Computed values

With r2SCAN, we obtain for Co8H3 [Pbam] a volume of 8 Å³/atom.
With r2SCAN, we obtain for Na3Tl2OsO6 [C2/m] a formation energy of -1.3 eV/atom.
With DD-RSH-CAM with spin-orbit coupling, we obtain for Al4BaS7 [Cmm2] a calculated excess of the least direct gap over the band gap by DD-RSH-CAM of 0.15 eV.
Calculations on GaAlTe2 [Cm] with r2SCAN+D4 yield a net magnetic moment of 0.0 μB/atom.
With r2SCAN, we obtain for RbCaPd4Tl2 [P2/m] a calculated band gap of 0.0 eV.
With PBE, we obtain for Nb2ZrO6 [P42/mnm] a formation energy of -2.8 eV/atom.
With PBE, we obtain for MoAs2 [C2/m] a net magnetic moment of 0.0 μB/atom.
With r2SCAN+U, we obtain for VTaSr2O6 [I4/m] a density of 6.71 g/cm³ and an energy above competing phases of -46 meV/atom.
With r2SCAN, we obtain for Bi2Ba3Li [I4/mmm] a net magnetic moment of 0.0 μB/atom.
Calculations on AuAgF4 [Immm] with HSE06 yield a calculated band gap of 3.2 eV.
Calculations on Te6BrCl2 [C2/m] with r2SCAN+rVV10 yield a density of 5.23 g/cm³, an energy above competing phases of 28 meV/atom and a cohesive energy of 2.39 eV/atom.
Calculations on CaLiAs [Pnma] with HSE06 yield a calculated least direct gap of 1.80 eV.
With PBE, we obtain for Nb5Ba2O9 [P4/mmm] a bulk modulus of 178 GPa.
With r2SCAN+rVV10, we obtain for TcLi2Br6 [R-3] a formation energy of -1.1 eV/atom.
With r2SCAN, we obtain for Re2LaSi2C [P4/mmm] (no spin) a density of 10.22 g/cm³, a cohesive energy of 6.41 eV/atom and a states at Fermi level of 0.73 per eV per atom.
Calculations on Na3As [P63/mmc] with HSE06 yield a calculated band gap of 0.8 eV.
With r2SCAN+U, we obtain for monoclinic CoNa2SiO4 a formation energy of -2.3 eV/atom.
With r2SCAN, we obtain for Li4Se3S [Pmn21] a density of 2.79 g/cm³, an energy above competing phases of 73 meV/atom and a cohesive energy of 3.14 eV/atom.
Calculations on Ni2EuP2 [I4/mmm] with PBE yield a largest atomic moment of 6.56 μB, a magnetisation of 0.00 T, a size of the spin polarisation at Fermi level of 0.0 % and a lead of parallel spins over the best other order of -15 meV per magnetic atom.
Calculations on NiCoAs [F-43m] (double counting: fixed, kelvin: 600) with PBEsol+DMFT at 600 K with a fixed double counting, paramagnetic yield a paramagnet's gap by DMFT of 0.0 eV, a mass enhancement by DMFT of 1.4, an electronic heat capacity coefficient γ by DMFT, per formula unit of 8.6 mJ/(mol K²), a paramagnet's largest lasting local moment along one axis by DMFT of 0.2 μB and a largest instantaneous local moment along one axis by DMFT of 1.44 μB.
With HSE06, we obtain for Cr7Cs2O16 [P-42m] a calculated least direct gap of 1.80 eV.
With r2SCAN, we obtain for GaFe2Si [Fm-3m] a formation energy of 0.0 eV/atom.
With r2SCAN+rVV10, we obtain for VNaF3 [Pnma] a density of 3.65 g/cm³, an energy above competing phases of -9 meV/atom and a cohesive energy of 4.80 eV/atom.
With r2SCAN, we obtain for Ag3O4 [Fm-3m] a formation energy of 0.0 eV/atom.
Calculations on Er4Ra3O9 [R-3] with HSE06 (remark: 4f levels left out) yield a calculated least direct gap of 4.67 eV.
Calculations on TaMn2As2F3 [C2] with r2SCAN+rVV10 yield a volume of 18 Å³/atom.
Calculations on CoCuRb2Br6 [I4/mmm] with r2SCAN+rVV10 yield a net magnetic moment of 0.0 μB/atom.
Calculations on MnNa2AsCl [P4/nmm] with PBE yield a volume of 22 Å³/atom.
With G0W0 from HSE06, we obtain for K3HgCl3 [Pm-3m] a least direct gap by G0W0 from HSE06 of 6.12 eV and an excess of the least direct gap over the band gap by G0W0 from HSE06 of 0.16 eV.
With r2SCAN+U, we obtain for TiMnO4 [Pmn21] a volume of 10 Å³/atom.
Calculations on K3AgS2 [Ibam] with r2SCAN yield a net magnetic moment of 0.0 μB/atom.
With r2SCAN, we obtain for Co3Ti3BP2 [P-62m] a formation energy of -0.9 eV/atom.